PBEsol gives Cs4SnPb3F12 (space group Im-3m) (remark: doubtful: the cell and its end members may not have kept one structure) a ΔE_mix vs. Pm-3m CsPbF3 and Pm-3m CsSnF3 of 0.239 meV/atom.